Calculated properties

At the r2SCAN meta-GGA level, Ti substituting for Ir at the Σ5 (310)[001] symmetric tilt grain boundary in IrAl with the CsCl structure (on the most open Ir site of the GB, 1 solute/0.85 nm²) (remark: not checked against measurements) shows a segregation energy from a substitutional site in bulk IrAl (negative if bound) of -1.32 eV.